Calculated properties

HgCdTe2(001) [zincblende (100)]/CdZnTe2(001) [zincblende (100)], coincidence cell 2
functional: r²SCAN+rVV10 with dielectric-dependent hybrid r²SCAN band edges
remark: not checked against measurements
valence band offset (HgCdTe2 relative to CdZnTe2): 0.24 eV
conduction band offset (HgCdTe2 relative to CdZnTe2): -1.07 eV

GaSb(100)/cubic CuI(100), coincidence cell 2
functional: r²SCAN+rVV10 with HSE06 band edges
remark: not checked against measurements
valence band offset (GaSb relative to CuI): 0.48 eV
conduction band offset (GaSb relative to CuI): -1.46 eV